{"compound": "hexagonal Ti5In3", "space_group": "P6_3/mcm, No. 193", "system": "Pb_{In}, 1/12 substitution", "method": "DFT-LDA", "density of states within about 0.4 eV of the Fermi energy [states/eV per atom]": 1.181}
{"compound": "tetragonal Ni2CuIn(100) surface", "space_group": "I-4m2, No. 119", "system": "3.7-Å-thick slab", "method": "GGA-PBEsol", "density of states within about 0.2 eV of the Fermi energy [states/eV per atom]": 1.158}
{"compound": "rhombohedral Ti2Au2C", "space_group": "R-3m, No. 166", "method": "GGA-PBEsol", "remark": "without LO-TO splitting", "maximum zone-center phonon frequency (no LO-TO splitting) [cm-1]": 677}
{"compound": "monoclinic TiPt4Ni3Si8", "space_group": "Pm, No. 6", "system": "neutral Ti_{Ni} (site 2 of 3), supercell of 32 atoms", "method": "r²SCAN", "density of states within about 0.4 eV of the Fermi energy [states/eV per atom]": 0.396}
{"compound": "monoclinic FeNiSe4", "space_group": "C2/m, No. 12", "system": "sheet, thickness 1 layer", "method": "HSEsol", "maximum spin magnetic moment on a single atom [μB]": 2.423}
{"compound": "tetragonal YCo2Ge2", "space_group": "P4/nmm, No. 129", "method": "DFT-LDA", "theoretical VBM–CBM gap [eV]": 0.00}
{"compound": "Mg5HfAg4", "space_group": "P4/mmm", "system": "(110) surface, 8.9 Å film", "method": "r²SCAN", "density of states within about 0.2 eV of the Fermi energy [states/eV per atom]": 0.520}
{"compound": "SiO2", "space_group": "P1", "system": "F substituting for O (site 7 of 8), 1 in 16", "method": "r2SCANh", "theoretical energy of the lowest unoccupied state relative to the highest occupied state [eV]": 3.275, "net spin magnetic moment per cell [μB]": 1, "maximum spin magnetic moment on a single atom [μB]": 0.307}
{"compound": "rhombohedral Ca2LaFeO6", "space_group": "R-3, No. 148", "method": "B3LYP", "remark": "not the ground state", "theoretical largest spacing between adjacent energy levels near the Fermi level [eV]": 2.811, "theoretical energy of the lowest unoccupied state relative to the highest occupied state [eV]": 2.811, "maximum spin magnetic moment on a single atom [μB]": 2.712}
{"compound": "monoclinic Cs2NaVO4(010) surface", "space_group": "P2_1/m, No. 11", "system": "6.1-Å-thick slab", "method": "vdW-DF-cx", "IP [eV]": 4.33}
{"compound": "D022 NbAl3", "system": "Cu_{Al} (site 2 of 2), 1/27 substitution", "method": "HSE12", "density of states within about 0.4 eV of the Fermi energy [states/eV per atom]": 0.199}
{"compound": "Li2AgAsS4", "space_group": "I-42m", "method": "GAM", "remark": "doubtful: it includes the strain energy of another functional's geometry", "ΔEf [eV atom⁻¹]": -0.53}